DFT results

Experiment gives SnO (P4/nmm) a formation enthalpy of -285.8 kJ/mol, or -1.481 eV/atom (298 K). According to DFT (LDA), SnO (Pca21) has a formation energy from the elements of -1.5 eV atom⁻¹.